Calculated properties

Q: What does MACE-MPA-0 (machine-learned potential) give for Ru$_2$SrPbO$_6$ [Fm$\bar{3}$m]?
A: The longitudinal wave velocity of the polycrystalline aggregate is 5.474 km/s, the polycrystalline shear wave velocity is 2.537 km/s and the Debye temperature derived from elastic moduli is 363.8 K.

Q: What does GGA-PBE give for ordered Cd$_{0.5}$Zn$_{0.5}$S$_{0.5}$Se$_{0.5}$ [Pmm2] (-1.6% uniaxial strain along [001]) (remark: doubtful)?
A: The mean clamped-ion dielectric constant is 6.923 and the directionally averaged long-wavelength refractive index is 2.631.

Q: What does DFT-LDA give for ordered YSc$_{0.5}$In$_{0.5}$N$_2$ [Pmmm] (+6.75% shear strain between [100] and [010])?
A: The hole eff. mass (directional harmonic avg.) is 0.304 m_e, the elastic strain energy is 24.26 meV per atom and the shear stress is 8.943 GPa.

Task: estimate the GGA-PBEsol result for ZrTi3Si4 [Pm] (-3.6% uniaxial strain along [100]).
Answer: density of states N(E) averaged over approximately E$_F$ ± 0.2 eV 0.281 states/eV per atom, elastic strain energy 17.91 meV per atom and tension-positive uniaxial stress -10.43 GPa

Task: estimate the PET-OMat-S+D3(BJ) (machine-learned potential) result for HfRb$_2$Cl$_6$ [Fm$\bar{3}$m] (on the lattice of Cs2HfCl6).
Answer: bulk modulus B$_0$ 11 GPa

Task: estimate the DFT-LDA result for In$_2$SbF [P$\bar{6}$m2] (at 4 GPa) (remark: doubtful).
Answer: density of states N(E) averaged over approximately E$_F$ ± 0.2 eV 0.451 states/eV per atom

Task: estimate the GGA-PBE result for AlHf$_4$N$_3$ [P6$_3$/mmc].
Answer: density of states N(E) averaged over approximately E$_F$ ± 0.4 eV 0.221 states/eV per atom

Task: estimate the GGA-PBE result for ZrAl$_2$PbO$_6$ [P4/mmm].
Answer: volume per atom 10.5 A^3/atom

Q: What does GGA-PBE give for AlZr$_2$Ti [Fm$\bar{3}$m] (on the lattice of HfZr2Al)?
A: The spin polarisation near the Fermi level is -9.97 %.

Q: What does HSE give for NaAuRe2O8 [I-4] (on the lattice of CuAuRe2O8)?
A: The calculated direct band gap is 2.331 eV.

Task: estimate the HSE06@PBE result for AlN [P6$_3$/mmc].
Answer: calculated bandgap 2.94 eV
Experiment gives AlN (hexagonal) a band gap of 6.2 eV (300 K, direct).

Q: What does r²SCAN give for CrAl3 [Pm-3m] (on the lattice of CrIr3)?
A: The density of states N(E) averaged over approximately E$_F$ ± 0.2 eV is 0.272 states/eV per atom, the mean Fermi speed is 7.025 10⁵ m/s, the spin polarisation near the Fermi level is -2.05 % and the largest on-site spin moment is 2.878 μB.